Calculated properties

Pb6CdTe7 (space group No. 139) / DFT (PBEsol) / elastic constant C13: 7.85 GPa / elastic constant C33: 122.4 GPa / elastic constant C44: 13.71 GPa / Poisson's ratio (Hill average): 0.260 / longitudinal speed of sound in a polycrystal: 3.110 km/s / transverse speed of sound in a polycrystal: 1.770 km/s
SrPdZnGa2 (space group No. 119) / PET-OMAD-S (machine-learned potential) / elastic constant C44: 25.08 GPa / Poisson's ratio (Hill average): 0.344 / longitudinal speed of sound in a polycrystal: 3.796 km/s / transverse speed of sound in a polycrystal: 1.852 km/s / elastic Debye temperature: 229.4 K